First-principles data

amorphous In-Ga-Zn-O (In:Ga:Zn = 1:1:2), O atom (bonded to 4 Zn; 3.77 Å from the defect) at an O vacancy holding one H (charge -1; as H on metal; the missing O was bonded to 2 In and 2 Zn; nearest metals Zn at 1.9 Å, In at 2.1 Å, Zn at 2.7 Å, In at 3.0 Å and Ga at 3.2 Å)
functional: r2SCAN
remark: not checked against measurements; a learned potential made the glass; metals trap two of the electrons, and in HSE06 such forms are almost never as stable as charge +1; without the cell's charged background, about 0.2 eV higher per unit of positive charge; with the core hole its sign may differ
initial-state O 1s core-level binding energy shift relative to the O average in the defect-free film: 0.29 eV
defect-induced initial-state shift in the O 1s binding energy of the same atom: 0.02 eV

a-In-Ga-O (cation ratio In:Ga = 1:2), O atom (bonded to 2 In and 1 Ga; to 1 In and 2 Ga without the defect; 1.75 Å from the defect) at an O vacancy (charge +2; the missing O was bonded to 1 In and 2 Ga; nearest metals In at 2.1 Å, Ga at 2.2 Å, Ga at 2.4 Å, Ga at 3.0 Å and Ga at 3.7 Å)
functional: r2SCAN
remark: not checked against measurements; a learned potential made the glass; includes a lasting rearrangement of the glass; without the cell's charged background, about 0.2 eV higher per unit of positive charge; with the core hole its sign may differ
initial-state O 1s core-level binding energy shift relative to the O average in the defect-free film: -0.14 eV
defect-induced initial-state shift in the O 1s binding energy of the same atom: 0.28 eV

amorphous In-Ga-Zn-O (In:Ga:Zn = 2:1:2), O atom (bonded to 1 In, 1 Ga and 2 Zn; 3.13 Å from the defect) at an O vacancy (charge 0; the missing O was bonded to 1 Ga and 3 Zn; nearest metals Zn at 1.2 Å, Ga at 1.9 Å, Zn at 2.3 Å, Zn at 2.6 Å and Zn at 3.6 Å)
functional: r2SCAN
remark: not checked against measurements; a learned potential made the glass; with the core hole its sign may differ
initial-state O 1s core-level binding energy shift relative to the O average in the defect-free film: -0.15 eV
defect-induced initial-state shift in the O 1s binding energy of the same atom: 0.01 eV

a-In-Zn-O (cation ratio In:Zn = 5:1), O atom (bonded to 3 In and 1 Zn; 2.70 Å from the defect) at an O vacancy holding one H (charge -1; as H on metal; the missing O was bonded to 4 In; nearest metals In at 2.0 Å, In at 2.2 Å, In at 2.3 Å, In at 2.4 Å and Zn at 3.3 Å)
functional: r2SCAN
remark: not checked against measurements; a learned potential made the glass; it may ionize in a larger cell; metals trap two of the electrons, and in HSE06 such forms are almost never as stable as charge +1; without the cell's charged background, about 0.2 eV higher per unit of positive charge; with the core hole its sign may differ
initial-state O 1s core-level binding energy shift relative to the O average in the defect-free film: 0.05 eV
defect-induced initial-state shift in the O 1s binding energy of the same atom: 0.01 eV